{"formula": "Hf₃MoC₄", "sg": "R3̄m", "xc": "DFT-r2SCAN", "shear modulus G [GPa]": 201, "elastic modulus (E) [GPa]": 484}
{"formula": "RuTaO4", "sg": "Cmmm", "xc": "DFT-r2SCAN", "shear modulus G [GPa]": 84, "elastic modulus (E) [GPa]": 226}
{"formula": "LuNiGa₂", "sg": "Cmcm", "xc": "DFT-r2SCAN", "shear modulus G [GPa]": 65, "elastic modulus (E) [GPa]": 164}
{"formula": "Tb₂NiGa", "sg": "Amm2", "xc": "DFT-r2SCAN", "shear modulus G [GPa]": 21, "elastic modulus (E) [GPa]": 56}
{"formula": "Mg₁₅WSi₁₆O₄₈", "sg": "Cm", "xc": "DFT-r2SCAN", "shear modulus G [GPa]": 110, "elastic modulus (E) [GPa]": 285}
{"formula": "Sn₂Te₃", "sg": "R3̄m", "xc": "r²SCAN+rVV10", "shear modulus G [GPa]": 9, "elastic modulus (E) [GPa]": 24}
{"formula": "FeTaTe₃", "sg": "P2₁/m", "xc": "r²SCAN+rVV10", "shear modulus G [GPa]": 22, "elastic modulus (E) [GPa]": 52}
{"formula": "RbCd(NO2)3", "sg": "R3", "xc": "r²SCAN+rVV10", "shear modulus G [GPa]": 17, "elastic modulus (E) [GPa]": 44}
{"formula": "CaLaCu₄", "sg": "Imm2", "xc": "DFT-r2SCAN", "shear modulus G [GPa]": 21, "elastic modulus (E) [GPa]": 58}
{"formula": "Ba₃Ag₄Bi₄", "sg": "Immm", "xc": "DFT-r2SCAN", "shear modulus G [GPa]": 25, "elastic modulus (E) [GPa]": 63}
{"formula": "TaNb3In2C2", "sg": "P3m1", "xc": "r²SCAN+rVV10", "shear modulus G [GPa]": 109, "elastic modulus (E) [GPa]": 272}
{"formula": "Mn₈Ge", "sg": "Fmmm", "xc": "DFT-r2SCAN", "shear modulus G [GPa]": 34, "elastic modulus (E) [GPa]": 89}
{"formula": "Sr₂BiFeSe₅", "sg": "Pnma", "xc": "r²SCAN+rVV10", "shear modulus G [GPa]": 18, "elastic modulus (E) [GPa]": 48}
{"formula": "Hf₃BN₂", "sg": "P3̄m1", "xc": "DFT-r2SCAN", "shear modulus G [GPa]": 161, "elastic modulus (E) [GPa]": 393}
{"formula": "Li2SrSe2", "sg": "P-3m1", "xc": "r²SCAN+rVV10", "shear modulus G [GPa]": 29, "elastic modulus (E) [GPa]": 70}
{"formula": "Sc₆Rh₂In", "sg": "Immm", "xc": "DFT-r2SCAN", "shear modulus G [GPa]": 31, "elastic modulus (E) [GPa]": 84}
{"formula": "half-Heusler ZrPdSn", "xc": "DFT-r2SCAN", "shear modulus G [GPa]": 62, "elastic modulus (E) [GPa]": 160}
{"formula": "Er₂SbCl₂", "sg": "P3̄m1", "xc": "r²SCAN+D4", "shear modulus G [GPa]": 18, "elastic modulus (E) [GPa]": 44}
{"formula": "Cu4TiTe4", "sg": "R3m", "xc": "DFT-r2SCAN", "shear modulus G [GPa]": 24, "elastic modulus (E) [GPa]": 61}
{"formula": "CdMn₁₅O₄F₂₄", "sg": "Cm", "xc": "r²SCAN+U", "shear modulus G [GPa]": 39, "elastic modulus (E) [GPa]": 106}
{"formula": "Ta₃Os₂", "sg": "I4/mmm", "xc": "DFT-r2SCAN", "shear modulus G [GPa]": 94, "elastic modulus (E) [GPa]": 254}
{"formula": "MgHf(BO₃)₂", "sg": "R3̄", "xc": "r²SCAN+rVV10", "shear modulus G [GPa]": 89, "elastic modulus (E) [GPa]": 224}
{"formula": "Ir₂ZnSi", "sg": "Fm3̄m", "xc": "DFT-r2SCAN", "shear modulus G [GPa]": 71, "elastic modulus (E) [GPa]": 195}
{"formula": "Ta₂BeB", "sg": "P2₁/m", "xc": "DFT-r2SCAN", "shear modulus G [GPa]": 191, "elastic modulus (E) [GPa]": 456}